GaAlP2 (Pmc21), -1.2% uniaxial strain along [001] / DFT-PBEsol / static dielectric constant κ 11.5
Sc2GaAlO6 (#187) / DFT (LDA) / static dielectric constant κ 21.3
rock salt ZnO, -2% biaxial strain in the (110) plane / DFT-PBE / static dielectric constant κ 27.7; vs lab value: unstrained ZnO (P63mc): static permittivity 8.8 (298 K)
CdZnGe2O6 (#146) / DFT-PBEsol / static dielectric constant κ 15.1
zinc-blende InP (F-43m) / DFT-PBEsol (remark: doubtful) / static dielectric constant κ 15.9; vs lab value: static permittivity 12.37 (table mostly at 300 K)
RbF (#216) / DFT-PBE / static dielectric constant κ 4.0; vs lab value: RbF (NaCl structure, Fm-3m): static permittivity 6.5 (300 K, 500 Hz to 20 MHz)
LiI (Fm-3m) / DFT (LDA) / static dielectric constant κ 13.1; vs lab value: static permittivity 16.85
Hf2SnGeO8 (#10) / DFT-PBEsol / static dielectric constant κ 19.1
tetragonal BaTiO3, +5.4% shear strain between [110] and [001] / DFT-PBEsol / static dielectric constant κ 47.3; vs lab value: unstrained BaTiO3 (P4mm): static permittivity 1700 (ceramic, 298 K)
Lu2InGaO6 (#146) / DFT-PBEsol / static dielectric constant κ 15.6
wurtzite AlN, +0.5% biaxial strain in the (10-10) plane / DFT-PBE / static dielectric constant κ 8.8; vs lab value: unstrained AlN (P63mc): static permittivity 9
CdZnS2 (P-4m2), -1% biaxial strain in the (110) plane / DFT-PBE / static dielectric constant κ 9.8
LiAsNF (#160) / PBE+D3(BJ) / static dielectric constant κ 9.7
CsKS (#216) / DFT-PBEsol / static dielectric constant κ 7.2
Ba2ZrSnO6 (#123), +3.6% biaxial strain in the (110) plane, other dimensions held / DFT-PBEsol / static dielectric constant κ 66.6
YGaAlN3 (#8), +3% uniaxial strain along [100], other dimensions held / DFT-PBE / static dielectric constant κ 14.3
Ga6P5As (#156), +2.25% shear strain between [0001] and [1-100] / DFT-PBEsol (remark: doubtful) / static dielectric constant κ 12.7
ordered Mg0.2Zn0.8O (#12), -1% biaxial strain in the (001) plane / DFT-PBEsol / static dielectric constant κ 21.7
NaLiClBr (#160), -0.75% uniaxial strain along [0001] / DFT-PBE / static dielectric constant κ 12.3
ordered AlP0.5As0.5 (#156), -3% uniaxial strain along [0001], other dimensions held / DFT-PBEsol / static dielectric constant κ 11.0
ScGaAlN3 (Imm2), -1% biaxial strain in the (001) plane / DFT-PBE / static dielectric constant κ 53.3
sinoite (Si2N2O), +3% biaxial strain in the (100) plane, other dimensions held / DFT-PBEsol / static dielectric constant κ 6.4; vs lab value: unstrained Si2N2O (Cmc21): static permittivity 4.8 (ceramic, at 10 GHz)
half-Heusler LiZnP / DFT-PBE / static dielectric constant κ 16.1; vs lab value: static permittivity 9.6 (zincblende)
cubic CeO2, +1% biaxial strain in the (111) plane / DFT-PBEsol / static dielectric constant κ 30.0; vs lab value: unstrained CeO2 (cubic, Fm-3m): static permittivity 26